| compound | symmetry | system | method | result | measured |
|---|---|---|---|---|---|
| monoclinic F1 O3 Sn1 V1 | #14 | - | r2SCAN+rVV10 | density ρ 5.70 g cm⁻³; energy above the lowest-energy combination of other phases 27 meV atom⁻¹; atomisation energy per atom 5.43 eV per atom | - |
| monoclinic Cr1 Fe1 Mo1 O6 | #14 | - | r2SCAN+U | density ρ 5.24 g cm⁻³; energy above the lowest-energy combination of other phases 38 meV atom⁻¹ | - |
| Y3S5 | P21/m | - | r2SCAN+rVV10 | density ρ 3.94 g cm⁻³; energy above the lowest-energy combination of other phases 9 meV atom⁻¹; atomisation energy per atom 5.82 eV per atom | - |
| HfTaMoSe6 | P63/m | - | r2SCAN+rVV10 | density ρ 7.52 g cm⁻³; energy above the lowest-energy combination of other phases 129 meV atom⁻¹; atomisation energy per atom 5.09 eV per atom | - |
| CuZnNiO3 | Cmcm | - | r2SCAN+U | density ρ 6.89 g cm⁻³; energy above the lowest-energy combination of other phases 117 meV atom⁻¹ | - |
| orthorhombic Ca5 Ge1 P2 | #62 | - | DFT (r2SCAN) | density ρ 2.59 g cm⁻³; energy above the lowest-energy combination of other phases 8 meV atom⁻¹; atomisation energy per atom 3.73 eV per atom | - |
| trigonal Ba1 Ge2 | #164 | - | DFT (r2SCAN) | density ρ 5.60 g cm⁻³; energy above the lowest-energy combination of other phases 26 meV atom⁻¹; atomisation energy per atom 3.87 eV per atom; DOS at EF 0.10 per eV per atom | Ba1 Ge2 (orthorhombic BaSi2 type, Pnma): density = 5.14 g/cm³ |
| trigonal Ga2 Mg2 O3 | #164 | - | DFT (r2SCAN) | density ρ 4.78 g cm⁻³; energy above the lowest-energy combination of other phases 75 meV atom⁻¹; atomisation energy per atom 4.66 eV per atom; DOS at EF 0.07 per eV per atom | - |
| rhombohedral Nb7 O24 Sr9 | #148 | - | DFT (r2SCAN) | density ρ 5.62 g cm⁻³; energy above the lowest-energy combination of other phases 24 meV atom⁻¹; atomisation energy per atom 6.34 eV per atom; DOS at EF 0.11 per eV per atom | - |
| Mn2FeCo | P4/mmm | - | DFT (r2SCAN) | density ρ 7.58 g cm⁻³; energy above the lowest-energy combination of other phases 149 meV atom⁻¹; atomisation energy per atom 3.98 eV per atom; DOS at EF 0.23 per eV per atom | - |
| orthorhombic As1 Cu1 S1 | #44 | - | DFT (r2SCAN) | density ρ 4.90 g cm⁻³; atomisation energy per atom 3.41 eV per atom; DOS at EF 0.027 per eV per atom | As1 Cu1 S1 (lautite, Pna21): density = 4.9 g/cm³ (measured) |
| monoclinic S5 Te2 | #13 | - | r2SCAN+rVV10 | density ρ 3.54 g cm⁻³; energy above the lowest-energy combination of other phases 59 meV atom⁻¹; atomisation energy per atom 2.85 eV per atom | - |
| Zn3InGaN4 | P1 | - | DFT (r2SCAN) | density ρ 6.13 g cm⁻³; energy above the lowest-energy combination of other phases 34 meV atom⁻¹; atomisation energy per atom 3.35 eV per atom | - |
| orthorhombic Al1 B4 Be1 Mn4 | #71 | - | DFT (r2SCAN) | density ρ 5.43 g cm⁻³; atomisation energy per atom 4.84 eV per atom; DOS at EF 0.359 per eV per atom | - |
| monoclinic N5 Ta1 Y2 Zn2 | #8 | - | DFT (r2SCAN) | density ρ 6.98 g cm⁻³; energy above the lowest-energy combination of other phases 67 meV atom⁻¹; atomisation energy per atom 5.44 eV per atom; DOS at EF 0.09 per eV per atom | - |
| CaRu2Se5 | Pca21 | - | DFT (r2SCAN) | density ρ 6.46 g cm⁻³; energy above the lowest-energy combination of other phases 126 meV atom⁻¹; atomisation energy per atom 4.26 eV per atom | - |
| tetragonal Co1 Fe2 Pt1 | #123 | - | DFT (r2SCAN) | density ρ 11.95 g cm⁻³; energy above the lowest-energy combination of other phases 29 meV atom⁻¹; atomisation energy per atom 5.19 eV per atom; DOS at EF 0.45 per eV per atom | - |
| trigonal Bi1 O6 Sn1 Y1 | #163 | - | r2SCAN+rVV10 | density ρ 6.95 g cm⁻³; energy above the lowest-energy combination of other phases 65 meV atom⁻¹; atomisation energy per atom 5.17 eV per atom | - |
| Mo2PN4 | R-3m | - | r2SCAN+rVV10 | density ρ 6.74 g cm⁻³; atomisation energy per atom 5.60 eV per atom; DOS at EF 0.295 per eV per atom | - |
| Ge2Se3 | P-31m | no spin | r2SCAN+rVV10 | density ρ 4.59 g cm⁻³; atomisation energy per atom 3.51 eV per atom | - |
| Y3GaO6 | R-3 | - | r2SCAN+U | density ρ 5.34 g cm⁻³ | - |
| cubic Co1 Fe3 Sc2 | #212 | - | DFT (r2SCAN) | density ρ 6.05 g cm⁻³; energy above the lowest-energy combination of other phases -18 meV atom⁻¹; atomisation energy per atom 4.71 eV per atom; DOS at EF 0.35 per eV per atom | - |
| Zr4RuSi4 | C2/m | - | DFT (r2SCAN) | density ρ 6.22 g cm⁻³; energy above the lowest-energy combination of other phases 11 meV atom⁻¹; atomisation energy per atom 6.28 eV per atom; DOS at EF 0.43 per eV per atom | - |
| A15 Nb3Al | #223 | - | DFT (PBEsol) | density ρ 7.46 g cm⁻³; energy above the lowest-energy combination of other phases 38 meV atom⁻¹; DOS at EF 1.63 per eV per atom | density = 7.272 g/cm³ (X-ray) |
| orthorhombic In2 Mg1 O6 Sn1 | #54 | - | r2SCAN+rVV10 | density ρ 6.36 g cm⁻³; atomisation energy per atom 4.90 eV per atom | - |
| AuTaWTe5 | P2/m | - | r2SCAN+rVV10 | density ρ 9.12 g cm⁻³; energy above the lowest-energy combination of other phases 47 meV atom⁻¹; atomisation energy per atom 4.31 eV per atom; DOS at EF 0.28 per eV per atom | - |
| tetragonal Ge1 Pt3 | #140 | - | DFT (r2SCAN) | density ρ 17.88 g cm⁻³; atomisation energy per atom 5.54 eV per atom; DOS at EF 0.169 per eV per atom | - |
| BaMn3Se4 | Pnma | - | DFT (r2SCAN) | density ρ 4.55 g cm⁻³; energy above the lowest-energy combination of other phases 79 meV atom⁻¹; atomisation energy per atom 3.96 eV per atom | - |
| Pb3O2 | P21/m | - | r2SCAN+rVV10 | density ρ 9.64 g cm⁻³; energy above the lowest-energy combination of other phases 21 meV atom⁻¹; atomisation energy per atom 4.00 eV per atom; DOS at EF 0.10 per eV per atom | - |
| cubic Ag1 Br1 Pb3 Se3 | #221 | - | r2SCAN+rVV10 | density ρ 7.79 g cm⁻³; energy above the lowest-energy combination of other phases 178 meV atom⁻¹; atomisation energy per atom 3.22 eV per atom; DOS at EF 0.16 per eV per atom | - |
| MnHfO3 | R-3 | - | DFT (r2SCAN) | density ρ 7.72 g cm⁻³; energy above the lowest-energy combination of other phases 54 meV atom⁻¹; atomisation energy per atom 6.61 eV per atom | - |
| monoclinic C1 O5 Te1 | #15 | - | r2SCAN+rVV10 | density ρ 4.11 g cm⁻³; energy above the lowest-energy combination of other phases 195 meV atom⁻¹; atomisation energy per atom 4.47 eV per atom | - |